Simulation summary

- α-Eu2GeS4: HSE06 computed band gap 2.0 eV
- monoclinic As6 Ca3 Y1 Zr2 (C2/m, No. 12): r2SCAN plasma frequency 2.64 eV, rms Fermi velocity 5.23 ×10⁵ m/s, resistivity times mean free path 39.1 ×10⁻¹⁶ Ω m², lowest plasma frequency 2.12 eV, highest plasma frequency 2.87 eV, resistivity times mean free path along best axis 33.1 ×10⁻¹⁶ Ω m²
- monoclinic K3 Pb1 S3 (C2/m, No. 12): r2SCAN+rVV10 mean Bader basin volume (K) 23.2 Å³, mean Bader basin volume (Pb) 25.1 Å³, mean Bader basin volume (S) 40.8 Å³
- GaSnSbO6 (P-31c): r2SCAN electrons per atom (filled shells, Sn 5p) 0.9, band centre from the valence band top (filled shells, Sn 5p) -4.05 eV, electrons per atom (filled shells, Sb 5s) 0.7, band centre from the valence band top (filled shells, Sb 5s) -7.85 eV, electrons per atom (filled shells, Sb 5p) 1.1, band centre from the valence band top (filled shells, Sb 5p) -4.39 eV
- orthorhombic Bi2 Sn3 (Immm, No. 71): r2SCAN+rVV10 permittivity at 633 nm (ε1) -31, permittivity at 633 nm (ε2) 33
- orthorhombic Co2 Hf2 Si3 Ti1 (Cmcm, No. 63): r2SCAN electrons per atom (filled shells, Hf 5d) 3.2, band centre from the Fermi level (filled shells, Hf 5d) -2.68 eV, electrons per atom (filled shells, Ti 3d) 2.9, band centre from the Fermi level (filled shells, Ti 3d) -1.45 eV, electrons per atom (filled shells, Co 3d) 8.0, band centre from the Fermi level (filled shells, Co 3d) -2.15 eV
- Nb3Mo2Rh (P4/mmm): r2SCAN mean Bader basin volume (Nb) 14.6 Å³, mean Bader basin volume (Mo) 17.9 Å³, mean Bader basin volume (Rh) 19.3 Å³
- Sr5Cu2Zn5 (C2/m): r2SCAN electrons per atom (filled shells, Cu 3d) 9.9, band centre from the Fermi level (filled shells, Cu 3d) -3.09 eV, electrons per atom (filled shells, Zn 3d) 10, band centre from the Fermi level (filled shells, Zn 3d) -7.41 eV
- YbOCl (R-3m): r2SCAN+rVV10 shifted to the HSE06 gap refractive index at long wavelengths 1.81, electronic permittivity 3.26, refractive index at 589 nm 1.83, birefringence at long wavelengths 0.011, birefringence at 589 nm 0.011, Abbe number 47
- monoclinic Cu1 Ir1 Sr6 (C2/m, No. 12): r2SCAN+rVV10 permittivity at 633 nm (ε1) -5.8, permittivity at 633 nm (ε2) 9.0
- tetragonal Co4 Pt5 (I4/mmm, No. 139): r2SCAN magnetic moment 1.1 μB/atom
- trigonal O6 Ru1 Sc1 Sr1 (P312, No. 149): r2SCAN electrons per atom (filled shells, Sc 3d) 1.2, band centre from the Fermi level (filled shells, Sc 3d) -3.15 eV, electrons per atom (filled shells, Ru 4d) 5.2, band centre from the Fermi level (filled shells, Ru 4d) -5.68 eV, electrons per atom (filled shells, O 2p) 4.8, band centre from the Fermi level (filled shells, O 2p) -2.71 eV
- orthorhombic Cu2 Ru1 Sc3 (Cmmm, No. 65): r2SCAN nearest neighbours (Sc–Ru) 2.75 Å, nearest neighbours (Sc–Cu) 2.78 Å
- monoclinic As1 Ba2 Sb1 Sn1 (P2_1/m, No. 11): r2SCAN+rVV10 band centre from the valence band top (filled shells, Sb 5s) -9.08 eV, electrons per atom (filled shells, Sb 5p) 4.1, band centre from the valence band top (filled shells, Sb 5p) -2.12 eV, electrons per atom (filled shells, As 4s) 1.8, band centre from the valence band top (filled shells, As 4s) -10.00 eV, electrons per atom (filled shells, As 4p) 4.6
- orthorhombic Ca1 O9 P2 V2 (Pnma, No. 62): r2SCAN+U mean Bader charge (Ca) 1.68 e, mean Bader charge (V) 2.01 e, mean Bader charge (P) 3.89 e, mean Bader charge (O) -1.50 e
- tetragonal Al2 Co1 Cr1 Ir2 Zr2 (P-4m2, No. 115): r2SCAN plasma frequency 1.85 eV, rms Fermi velocity 2.64 ×10⁵ m/s, resistivity times mean free path 41.7 ×10⁻¹⁶ Ω m², lowest plasma frequency 0.98 eV, highest plasma frequency 2.89 eV, resistivity times mean free path along best axis 18.6 ×10⁻¹⁶ Ω m²